Simulation summary

Bi2TeO6(131) surface (space group Cmce) / the study of adsorption in HSE06 (starting from r2SCAN's structures) / adsorption energy of H by HSE06: -1.68 eV